zircon (ZrSiO₄), Pᵢ center | G₀W₀@r2SCAN + r2SCAN relaxation energies (remark: a lower state may be missing; an unsure finite-size correction; the host's gap may be too narrow; not converged with the cell's size; not checked against measurements) | (+3/+1) level relative to the valence band maximum: 4.19 eV
wurtzite AlN, (Be_Al + Zn_Al) complex, most stable configuration of each charge state | r2SCAN meta-GGA (remark: the pair may not be bound; not checked against measurements) | (-1/-2) level relative to the valence band maximum: 1.34 eV | dε(-1/-2)/dP, referenced to the VBM: 7 meV/GPa | d[EC − ε(-1/-2)]/dP: 36 meV/GPa
hexagonal GaN, (Fe_Ga + V_Ga) complex, most stable configuration of each charge state | r2SCAN meta-GGA (remark: the spin is unsure; not checked against measurements) | (0/-1) level relative to the valence band maximum: 1.00 eV | dε(0/-1)/dP, referenced to the VBM: -1 meV/GPa | d[EC − ε(0/-1)]/dP: 37 meV/GPa
MgAl₂O₄ spinel [Fd-3m], Se_O center | DD-RSH-CAM (remark: the host's gap may be too wide) | (+4/+2) level relative to the valence band maximum: 2.58 eV | (+4/+2) level's depth below the conduction band minimum: 6.65 eV
rutile TiO₂ [P4₂/mnm], Ru_Ti center, total magnetization (μB): 3 for q = +1, 2 for q = 0, metastable minimum for q = +1 | HISS (remark: depends on the cell's size; this method missed its lab check) | (+1/0) level relative to the valence band maximum: 1.82 eV | (+1/0) level's depth below the conduction band minimum: 2.33 eV
interstitially incorporated Ag in amorphous Zr₂Al₂O₇, average of the lowest-energy sites of the cells | PBEsol on r2SCAN geometries (remark: not checked against measurements; a learned potential made the glass) | (+2/+1) level relative to the valence band maximum: 0.43 eV
ordered AlSb₀.₁₂₅As₀.₈₇₅ [F-43m], Au_Al center, ordered alloy, 16e Wyckoff site, mixed As3Sb1 coordination shell, average bond length 2.49 Å | G₀W₀@r2SCAN + r2SCAN relaxation energies (remark: spin-orbit coupling matters here, and is left out; less sure for a partly filled d or f shell; a charge may not be stable; not converged with the cell's size; not checked against measurements) | (-1/-2) level relative to the valence band maximum: 1.63 eV
3C-SiC [F-43m], Au on Si's site, net spin 3 μB at charge 0 and 2 μB at charge -1 | r2SCAN meta-GGA (remark: the spin is unsure; this method missed its lab check) | (0/-1) level relative to the valence band maximum: 1.34 eV | (0/-1) level's depth below the conduction band minimum: 0.38 eV
an extra Ir atom in amorphous TiO2, mean over cells' lowest sites | DD-PBE0 on r2SCAN geometries (remark: not checked against measurements; a learned potential made the glass) | (+3/+1) level relative to the valence band maximum: 2.87 eV
rhombohedral LaAlO3 [R-3c], vanadium (V, which isn't a vacancy) on Al's site, in its lowest form at each charge | HSE06 hybrid DFT (remark: not checked against measurements) | (+2/+1) level relative to the valence band maximum: 1.61 eV
c-Si, (Sb_Si + Se_Si) complex, most stable configuration of each charge state | DD-r2SCAN | (+1/0) level relative to the valence band maximum: 0.92 eV | dε(+1/0)/dP, referenced to the VBM: -6 meV/GPa | d[EC − ε(+1/0)]/dP: -11 meV/GPa
1T-HfS₂, Ptᵢ center | HSE06 hybrid DFT (remark: a lower state may be missing; not converged with the cell's size; spin-orbit coupling matters here, and is left out; less sure for a partly filled d or f shell; a charge may not be stable; this method missed its lab check) | (+4/+3) level relative to the valence band maximum: 0.20 eV | (+4/+3) level's depth below the conduction band minimum: 1.66 eV
an extra Ti atom in amorphous HfO2, mean over cells' lowest sites | DD-PBE0 on r2SCAN geometries (remark: not checked against measurements; a learned potential made the glass; an electronic state is unsure; charge or spin leaves the guest in some cells) | (+2/+1) level relative to the valence band maximum: 4.24 eV | (+1/0) level relative to the valence band maximum: 4.83 eV
alpha-Al₂O₃, (F_O + Y_Al) complex, most stable configuration of each charge state | r2SCAN meta-GGA (remark: its two charges lie on unlike sites or axes; not checked against measurements) | (+1/-1) level relative to the valence band maximum: 6.23 eV | dε(+1/-1)/dP, referenced to the VBM: 14 meV/GPa | d[EC − ε(+1/-1)]/dP: 36 meV/GPa
zinc-blende CdTe [F-43m], Sn_Cd center, most stable configuration of each charge state | HSE06 hybrid DFT (remark: not checked against measurements) | (+1/0) level relative to the valence band maximum: 0.89 eV | dε(+1/0)/dP, referenced to the VBM: 24 meV/GPa | d[EC − ε(+1/0)]/dP: 62 meV/GPa; vs observed: CdTe (F-43m): defect level below the conduction band = 0.85 eV (for Sn, deep donor, Cd site)
rutile GeO₂ [P4₂/mnm], Auᵢ center | HSE06 + a hydrogenic model with r2SCAN's band mass (remark: a lower state may be missing; spin-orbit coupling matters here, and is left out; not converged with the cell's size; less sure for a partly filled d or f shell; the host's gap may be too narrow; this method missed its lab check) | (+1/0) level relative to the valence band maximum: 3.75 eV | (+1/0) level's depth below the conduction band minimum: 0.02 eV